{"compound": "Ge-doped AlP (F-43m, 3.8×10²⁰ cm⁻³, 1.56% of P sites substituted)", "system": "periodically repeated neutral impurity with 3m point symmetry, at the pure host's r2SCAN lattice constants, SOC not included", "method": "r²SCAN", "remark": "not checked against measurements; another form is close in energy, and other methods may prefer it; the valence band edge is ill-defined", "shift on doping of the fourth-lowest level into which the valence band edge splits (majority spin) [eV]": 0.221, "spectral weight of the fourth-lowest level into which the valence band edge splits (majority spin) [%]": 31}
{"compound": "cubic BN (F-43m) with Si at 3.12% of the N positions and a dopant density of 2.7 × 10²¹ /cm³", "system": "periodically repeated neutral impurity with 3m point symmetry, at the pure host's r2SCAN lattice constants, SOC not included", "method": "TASK on r2SCAN geometries", "remark": "not checked against measurements; another form is close in energy, and other methods may prefer it", "shift on doping of the fourth-lowest level into which the valence band edge splits (majority spin) [eV]": 1.726, "spectral weight of the fourth-lowest level into which the valence band edge splits (majority spin) [%]": 16}
{"compound": "P-4m2 phase of Si3Ge in which thallium substitutes for 4.17% of the silicon atoms (1.5×10²¹ dopants per cm³)", "system": "ordered alloy, periodic neutral dopants, site beside 2 Si and 2 Ge, undoped r2SCAN lattice, site symmetry mm2, no SOC", "method": "LAK on r2SCAN geometries", "remark": "not checked against measurements; another form is close in energy, and other methods may prefer it", "shift on doping of the fourth-lowest level into which the valence band edge splits [eV]": 0.442, "spectral weight of the fourth-lowest level into which the valence band edge splits [%]": 37}